Simulation summary

Experimentally, Tl (P63/mmc) has a longitudinal speed of sound of 1630 m/s (hcp), a transverse speed of sound of 480 m/s and a Debye temperature of 100 K (calorimetric, from about half the Debye temperature up to it, specific heat). OFR2 predicts that Tl (space group P6₃/mmc, hexagonal) has a longitudinal wave velocity v_l of 1.92 km s⁻¹, a transverse sound velocity v_t of 0.726 km s⁻¹ and a Θ_D of 77.7 K.